Computed values

formula & symmetry & system & theory & remark & magnetic moment per atom [μB/atom] \\
\hline
ZrRuCo$_4$ & F$\bar{4}$3m & (001)-plane biaxial strain: +2%, cell clamped out of plane & PBEsol & - & 1.09 \\
MgMn$_3$SeTe$_3$ & Amm2 & - & r2SCAN & not the ground state & 1.88 \\
MoZrTi2O8 & P422 & at 1.5 GPa & r2SCAN & - & 0.17 \\
Pt$_3$PdFe$_4$ & P4mm & - & PBEsol+SOC & - & 1.57 \\
MoCoPt2 & Pmm2 & spins parallel & r2SCAN & - & 0.63 \\
Ba$_2$RuFeO$_6$ & Fm$\bar{3}$m & - & AM05 & - & 0.68 \\
Ba$_2$CoPtN & P4/mmm & P = 4 GPa & r2SCAN & - & 0.00 \\
OsSe2Br12 & C2/m & - & HSE12s & - & 0.13 \\
CsRbCdNiF6 & F-43m & spins alternating (001) planes & HSE06 & - & 0.00 \\
NbCo$_4$Ti$_5$ & P4/mmm & P = 6 GPa & PBEsol & doubtful & 0.00 \\
Zr$_3$Co$_3$Zn$_2$Hg & Ama2 & Pm atomic arrangement with 67% mixed pairs & PBEsol & - & 0.04 \\
MgMnSe$_2$ & P$\bar{4}$m2 & biaxial ε$_∥$ = -1%, (001) plane & HSE06 & - & 1.25 \\
Mn$_2$PtIn$_3$ & P4/mmm & - & LDA & - & 1.04 \\
Zn$_2$CrS$_4$ & P1 & - & HSE06 & not the ground state & 0.14 \\
NpBi$_2$ & Cmce & - & r2SCAN & - & 1.29 \\
MnPdSb4 & P2/m & spins up-down-up-down & HSE06 & - & 0.00 \\